compound  space group  case  functional  result
barium manganese nickel oxide Ba2MnNiO6  P4/mmm  +0.5% strain applied along the [110] axis  revPBE  magnetic moment 0.4 μB/atom
α-PbO  -  +2.25% equibiaxial strain in (001)  rev-vdW-DF2  energy relative to the unstrained cell 6.182 meV/atom; mean in-plane stress, positive in tension 2.143 GPa